Computed values

Formula	System	Method	Remark	Core-level Zn 2p binding-energy shift (relative to its element's mean in the defect-free film) [eV]
amorphous InGaZnO4 (cooled at 3 K/ps)	Zn atom (with a share of the trapped electrons; neighbours O at 1.97, 1.98 and 1.99 Å; nearest metal In at 2.58 Å; 1.99 Å from the defect) at an O vacancy (charge 0; the missing O was bonded to 1 In, 1 Ga and 1 Zn; nearest metals In at 1.7 Å, Zn at 2.0 Å, Ga at 2.1 Å, Zn at 2.8 Å and Ga at 3.1 Å)	LAK ΔSCF on r²SCAN geometries	not checked against measurements; a learned potential made the glass; it may ionize in a larger cell	-0.40